First-principles data

Q: What does r2SCAN+rVV10 give for monoclinic RhV$_2$Te$_6$ (#12)?
A: The average partial charge on rhodium by Bader partitioning is -0.19 e, the average partial charge on vanadium by Bader partitioning is 1.12 e and the average partial charge on tellurium by Bader partitioning is -0.34 e.

Q: What does r2SCAN+rVV10 give for cubic Ba$_3$AlO (#221)?
A: The shear modulus is 17.7 GPa, the E is 45.6 GPa, the transverse contraction ratio is 0.29, the mass density is 4.69 g/cm³, the modulus of hydrostatic compression is 36.6 GPa and the universal anisotropy is 0.20.

Task: estimate the r2SCAN result for orthorhombic Y$_4$Au$_3$Zn (#25).
Answer: plasma frequency 2.81 eV, √⟨v_F²⟩ 2.89 ×10⁵ m/s, product of resistivity and mean free path 20.7 ×10⁻¹⁶ Ω m², minimum unscreened plasma frequency 2.26 eV, maximum plasma frequency 3.49 eV and best-axis ρλ 13.9 ×10⁻¹⁶ Ω m²

Q: What does r2SCAN give for monoclinic ScAu$_5$ (#12)?
A: The heat of formation is -0.42 eV per atom.

Q: What does r2SCAN+U give for Cu2NiF9 (C2)?
A: The net magnetization is 0.00 μ_B/atom.

Task: estimate the r2SCAN+rVV10 result for monoclinic Cs$_2$SnSe$_4$ (#12).
Answer: first-neighbor distance r(Se–Se) 2.37 Å, shortest Sn–Se bond length 2.46 Å and shortest Cs–Se bond length 3.59 Å

Task: estimate the r2SCAN result for orthorhombic Mg$_2$PaNpO$_8$ (#65).
Answer: conduction-band effective mass 44.00 m0

Q: What does r2SCAN give for monoclinic LaYSc$_2$Se$_4$ (#10)?
A: The wavelength of the dip in reflectivity is 420 nm and the reflectivity at the bottom of the spectral dip is 7 %.

Task: estimate the r2SCAN+U+rVV10 result for orthorhombic AlCrO$_2$Cl$_2$ (#25).
Answer: CB effective mass m$_n$* within the layers 2.5 m0, conduction-band density-of-states effective mass 5.2 m0, N$_c$ at 300 K 3e+20 cm^-3, energy offset of the next same-spin conduction band 0.00 eV, hole mass 1.4 m0 and hole effective mass parallel to the layers 0.94 m0

Task: estimate the r2SCAN result for tetragonal CaCoRhAs$_2$ (#119).
Answer: number of 4p electrons per arsenic atom in filled states 3.8 and As 4p-band center vs. E$_F$ (occupied states) -4.55 eV

Task: estimate the r2SCAN+rVV10 result for triclinic C$_{16}$H$_{18}$N$_2$O$_9$ (#1).
Answer: conduction-band density-of-states effective mass 5.4 m0, N$_c$ at 300 K 3.1e+20 cm^-3, spacing of the two lowest CBs 0.31 eV, hole mass 4.5 m0, hole density-of-states effective mass 6.5 m0 and N$_V$ (300 K) 4.1e+20 cm^-3

Q: What does r2SCAN+rVV10 shifted to the HSE06 gap give for rock-salt PbSe?
A: The long-wavelength refractive index is 4.10, the high-frequency relative permittivity is 16.8, the n(589 nm) is 5.34, the direct-transition absorption onset at α = 1 × 10⁴ cm⁻¹ is 0.93 eV, the calculated absorption onset energy minus bandgap is 0.22 eV and the direct-transition absorption onset at α = 10 × 10⁴ cm⁻¹ is 1.77 eV.
In the lab, it shows a refractive index of 4.74 (at 10420 nm) and an electronic permittivity of 23 (1e+17 carriers per cm³, 298 K, bulk n-type, oscillator fit, far-infrared reflectivity).

Task: estimate the r2SCAN result for monoclinic Be$_3$AlH$_9$ (#9).
Answer: heat of formation -0.05 eV per atom

Q: What does r2SCAN give for monoclinic Fe$_7$Sn$_8$ (#10)?
A: The elastic tensor component C$_{11}$ is 176 GPa, the elastic tensor component C$_{12}$ is 42.0 GPa, the elastic tensor component C$_{13}$ is 52.4 GPa, the elastic tensor component C$_{22}$ is 152 GPa, the elastic tensor component C$_{23}$ is 56.7 GPa and the elastic tensor component C$_{33}$ is 134 GPa.

Task: estimate the r2SCAN+SOC result for CsNaSeCl6 (P312).
Answer: r²SCAN bandgap including SOC 3.21 eV

Q: What does r2SCAN give for FeIr3 (C2/m)?
A: The average partial charge on iron by Bader partitioning is 0.79 e and the average partial charge on iridium by Bader partitioning is -0.26 e.

Task: estimate the r2SCAN result for Sc2RhIr (P4/mmm).
Answer: imaginary part of the dielectric constant due to interband transitions at 0.5 eV 93, imaginary part of the dielectric constant due to interband transitions at 0.75 eV 78, imaginary part of the dielectric constant due to interband transitions at 1 eV 56, imaginary part of the dielectric constant due to interband transitions at 1.25 eV 34, imaginary part of the dielectric constant due to interband transitions at 1.5 eV 23 and imaginary part of the dielectric constant due to interband transitions at 2 eV 11

Task: estimate the r2SCAN+rVV10 result for tetragonal HgMnAl$_4$Se$_8$ (#81).
Answer: energy offset ΔE to the next same-spin valence band 0.01 eV

Task: estimate the r2SCAN result for Nb5GaAs2 (I4/mcm).
Answer: volume-normalised absorption cross-section of a small spherical particle in water over 400–700 nm 12 μm²/μm³ and volume-normalised absorption cross-section of a small spherical particle in water over 700–1350 nm 3.9 μm²/μm³

Task: estimate the r2SCAN result for tetragonal Th$_2$Ru$_6$C$_5$ (#127).
Answer: colour parameter L* 76, CIELAB red-green coordinate a* 3, colour coordinate b* 2 and CIELAB chroma C* 4

Task: estimate the r2SCAN result for rhombohedral Ba$_2$Pd$_6$GaP (#166).
Answer: volume-normalised absorption cross-section of a small spherical particle in water over 400–700 nm 18 μm²/μm³ and volume-normalised absorption cross-section of a small spherical particle in water over 700–1350 nm 5.5 μm²/μm³

Task: estimate the r2SCAN+rVV10 result for monoclinic C$_5$H$_4$AgF$_3$N$_2$O$_3$S (#15).
Answer: bulk-to-shear modulus ratio 2.26, longitudinal sound velocity v$_L$ 3.03 km s⁻¹, S-wave velocity V$_S$ 1.60 km s⁻¹, mean sound speed 1.79 km s⁻¹, Θ$_D$ 236 K and minimum lattice thermal conductivity 0.68 W m⁻¹ K⁻¹

Task: estimate the r2SCAN shifted to the HSE06 gap result for hexagonal Ba$_3$LuRu$_2$O$_9$ (#194).
Answer: RI at 589 nm (polarization ⊥ c) 2.15 and n (E ∥ c, λ = 589 nm) 3.04

Task: estimate the r2SCAN result for orthorhombic Au$_2$GaBi (#59).
Answer: hyperbolic window width 0.00 eV and mean interband ε″ (800–2500 nm) 62